rhombohedral Ca2AuO2Br (R-3m, #166) by hybrid DFT (HSE06) -> calculated widest gap in the density of states around E_F 4.107 eV, calculated HOMO-LUMO gap 4.107 eV
monoclinic Sr2CaPt7Si2 (C2/m, #12) by DFT (r2SCAN) -> density of electronic states g(E) within roughly 0.4 eV on either side of the Fermi level 0.333 states/eV per atom
Cu3Nb2O8 (P-1), (001) surface, 5.8 Å film by DFT (r2SCAN) (remark: not the ground state) -> ionization potential 6.61 eV
Hf2AlC MAX phase(10-10) surface (P63/mmc, #194), 8.4 Å thick film by DFT (PBEsol) -> workfunction 3.95 eV
orthorhombic FeCo6Ga5 (Cmmm, #65) by hybrid DFT (HSE06) -> calculated band gap 0.00 eV
orthorhombic Ag2Cu7Al3 (Imm2, #44), neutral Ag-on-Al antisite (next to 2 Ag and 10 Cu), vs. pure elements, 36 atoms/cell by hybrid DFT (HSE06) (remark: doubtful: it includes the strain energy of another functional's geometry) -> formation enthalpy 1.05 eV
MgCd3Hg3S7 (P1), Al substituting for Cd (site 1 of 3), 1 in 6 by DFT (PBEsol) -> substitutional energy -0.53 eV
monoclinic Al8P7As (Pm, #6), neutral As interstitial, vs. pure elements, 32 atoms/cell by hybrid DFT (HSE06) (remark: doubtful: it includes the strain energy of another functional's geometry) -> formation enthalpy 4.41 eV